According to HSE06 (partly with r2SCAN force constants) + T-matrix and Boltzmann transport, an Au<sub>In</sub> center in GaInZnO<sub>4</sub> (space group R3m, No. 160) (ordered host, defect charge +2, defect density 1E20/cm³, carrier scattering of phonons omitted, direction-averaged) (remark: the same calculation in r2SCAN missed its lab check on dopants that give free carriers; the change in the bonds probably reaches beyond the atoms calculated; the real, disordered material conducts heat much less well) has a lattice thermal conductivity at 300 K (with only the defect's mass change) of 22.7 W/(m K).

At the r2SCAN on HSE06 geometries level, a Ga<sub>i</sub> center in zinc-blende GaP (charge +2, spin 1/2, about Td symmetry, nucleus: P with 4 Ga at 2.35 to 2.36 Å, 9.74 Å from the atom with the most spin, mean of 12 alike) shows a net spin on the atom (in its Voronoi cell) of 0.004 electrons.

At the PBE0-D3(BJ)//ωB97X-D3(BJ) level, gas-phase dissociative attachment (e + Sn(SiH<sub>3</sub>) → SiH<sub>3</sub> + Sn⁻) (remark: not checked against measurements) shows a thermochemical threshold energy at 0 K of 0.92 eV.

At the CCSD(T)//ωB97X-D3(BJ) level, the gas-phase dissociative electron attachment e⁻ + AlOF2 → AlF2 + O⁻ (remark: not checked against measurements) shows a thermochemical threshold energy at 0 K of 3.16 eV.

At the harmonic transition-state theory on r2SCAN+rVV10//rev-vdW-DF2 level, the reaction [CH3][N]1[Si]2[N]([CH3])[C]12[CH3]* → cyclo[C(CH3)(NCH3)N(CH3)Si]* on Ru(10-11) (remark: the same calculation in rev-vdW-DF2 missed its lab check on barriers; a bond is so stretched that an adsorbate may be little more than its pieces; further bonds break past the saddle) shows a log10 of the forward rate constant in s⁻¹ (200 °C) of 11.8, a log10 of the forward rate constant in s⁻¹ (300 °C) of 12.4 and a log10 of the forward rate constant in s⁻¹ (400 °C) of 12.9.

At the r2SCAN-D4//ωB97X-D3(BJ) level, the gas-phase dissociative ionization e⁻ + StBu → tBu + S⁺ + 2 e⁻ (parent molecule: tert-butanethiyl radical) (remark: not checked against measurements) shows a thermochemical threshold energy at 0 K of 13.18 eV.

According to harmonic transition-state theory on r2SCAN+rVV10//rev-vdW-DF2, the Cl-transfer step from adsorbed SiHCl to the Mo(111) surface, SiHCl* → SiH* + Cl* (remark: the same calculation in rev-vdW-DF2 missed its lab check on barriers; no saddle, as the path falls straight to the products; a reactant or product has no intact minimum) has a log10 of the backward rate constant in s⁻¹ (300 °C, per site at unit coverages) of -5.1.

According to HISS, a Be<sub>C</sub> center in diamond (C) (spin magnetic moments of 2 and 1 μB in charge states 0 and -1, respectively) (remark: the spin is unsure) has a mass-weighted displacement ΔQ between the charge states (0/-1) of 0.52 amu^½ Å and a largest displacement of an atom between the charge states (0/-1) of 0.11 Å.